1. OH-terminated amorphous SiO₂ (4.1 OH nm⁻²), reaction Mo(CO)6 → Mo(CO)5* + CO at a full inhibitor layer of acetic acid (bound by AcOH + OH* → C2H3O2* + H2O; 3.4 per nm²), 1.45 nm² cell, gas at 10 Pa: transition-state theory on HSE06-D3(BJ)//r2SCAN+rVV10 (remark: not checked against measurements; one patch of a glass that a learned potential made; the slab has a lower form; with estimated vibrations) log10 k_fwd (k_fwd in s⁻¹, adsorbed reactant) at 250 °C -1.9